Simulation summary

Calculations on O-vacancy defect in a-In-Ga-Zn-O of metal composition In:Ga:Zn = 1:4:1 (atomic) (174-atom sample no. 8, Fermi level at the conduction band minimum, against ½O2) with DD-PBE0 (remark: a learned potential made the glass; not checked against measurements) yield a formation energy of the most favorable site in the +2 charge state of 3.83 eV and a formation energy of the most favorable site in the 0 charge state of 2.71 eV. With HISS, we obtain for amorphous gallium zinc oxide (Ga:Zn = 1:2 in atomic ratio) with interstitial hydrogen (156-atom sample no. 7, Fermi level at the conduction band minimum, against ½H2) (remark: a learned potential made the glass; not checked against measurements; includes a lasting rearrangement of the glass) a minimum formation energy across sites in the -1 charge state (O–H configuration with two electrons trapped nearby) of -0.14 eV. With HSE06 (relaxed in HSE06), we obtain for oxygen vacancy in amorphous Ga–Zn–O (Ga:Zn = 2:1) (168-atom sample no. 8, Fermi level at the conduction band minimum, against ½O2) (remark: a learned potential made the glass; not checked against measurements) a formation energy of the most favorable site in the 0 charge state of 2.57 eV. Calculations on interstitial H in amorphous In-Zn oxide (In:Zn = 1:5) (150-atom sample no. 5, Fermi level at the conduction band minimum, against ½H2) with HISS (remark: a learned potential made the glass; not checked against measurements; includes a lasting rearrangement of the glass) yield a minimum formation energy across sites in the -1 charge state (O–H configuration with two electrons trapped nearby) of 0.23 eV. Calculations on interstitial H in amorphous In-Ga-Zn oxide (In:Ga:Zn = 5:1:3) (168-atom sample no. 6, Fermi level at the conduction band minimum, against ½H2) with HSE06 (relaxed in HSE06) (remark: a learned potential made the glass; not checked against measurements) yield a formation energy of the most favorable site in the +1 charge state of -1.36 eV, an energy of formation at the most favourable site (charge -1, only the hydride included at -1) of 1.00 eV and a minimum formation energy across sites in the -1 charge state (O–H configuration with two electrons trapped nearby) of 0.30 eV. Calculations on amorphous gallium zinc oxide (Ga:Zn = 1:5 in atomic ratio) with interstitial hydrogen (150-atom sample no. 7, Fermi level at the conduction band minimum, against ½H2) with DD-PBE0 (remark: a learned potential made the glass; not checked against measurements; includes a lasting rearrangement of the glass) yield a minimum formation energy across sites in the -1 charge state (O–H configuration with two electrons trapped nearby) of -0.51 eV. With HSE06, we obtain for oxygen vacancy in amorphous In–Ga–O (In:Ga = 3:1) (180-atom sample no. 5, Fermi level at the conduction band minimum, against ½O2) (remark: a learned potential made the glass; not checked against measurements) a formation energy of the most favorable site in the 0 charge state of 2.26 eV. Calculations on O-vacancy defect in a-In-Ga-Zn-O of metal composition In:Ga:Zn = 1:3:2 (atomic) (168-atom sample no. 5, Fermi level at the conduction band minimum, against ½O2) with HISS (remark: a learned potential made the glass; not checked against measurements) yield a formation energy of the most favorable site in the +2 charge state of 3.85 eV and a formation energy of the most favorable site in the 0 charge state of 3.19 eV.